First-principles data

Q: What does DFT (LDA) give for Cs$_3$RbO$_2$ (cesium rubidium oxide) (R$\bar{3}$m)?
A: The harmonic mean of the directional hole effective masses is 1.580 m₀.

Task: estimate the r2SCAN+D3(BJ) result for Al1 B3 N2 P2 (P2$_1$/m).
Answer: harmonic mean of the directional hole effective masses 0.445 m₀

Q: What does AM05 give for As1 N5 P2 (Cm) (remark: doubtful)?
A: The harmonic mean of the directional hole effective masses is 1.119 m₀.

Q: What does vdW-DF-C09 give for WMoO$_6$ (tungsten molybdenum oxide) (Pm) (remark: doubtful)?
A: The harmonic mean of the directional hole effective masses is 1.695 m₀.

Q: What does PBE+D3(BJ) give for a 2D form of Ga4 S3 Se1 (Cm) (3-layer)?
A: The harmonic mean of the directional hole effective masses is 3.112 m₀.

Task: estimate the DFT-PBEsol result for Ge1 O8 Si1 Sn1 Zr1 (Imm2).
Answer: harmonic mean of the directional hole effective masses 1.559 m₀ and largest normal-mode wavenumber at the simulation cell's Brillouin-zone center 844.1 cm^-1

Task: estimate the DFT-r2SCAN result for In2GaAlSb4 (I-42m).
Answer: harmonic mean of the directional hole effective masses 0.077 m₀

Q: What does PBE+D3(BJ) give for Cr1 Si1 Te3 (R$\bar{3}$) (remark: doubtful: the gap is so narrow that the bands may be inverted)?
A: The harmonic mean of the directional hole effective masses is 0.637 m₀.

Q: What does r2SCAN+D3(BJ) give for a 2D form of S3 Se1 Sn2 (P$\bar{3}$m1) (1-layer)?
A: The harmonic mean of the directional hole effective masses is 0.485 m₀.

Q: What does DFT-PBEsol give for a 2D form of In$_3$Ga$_5$Se$_8$ (indium gallium selenide) (remark: doubtful)?
A: The harmonic mean of the directional hole effective masses is 3.493 m₀.

Q: What does LDA+U give for Sn$_2$ZrTiO$_6$ (tin zirconium titanium oxide) (P4mm) (remark: doubtful: it relaxed to a cell whose proportions differ from the given one's by over 8%)?
A: The harmonic mean of the directional hole effective masses is 0.468 m₀.

Task: estimate the DFT-r2SCAN result for BaSr$_3$O$_4$ (barium strontium oxide) (Pm$\bar{3}$m).
Answer: harmonic mean of the directional hole effective masses 0.875 m₀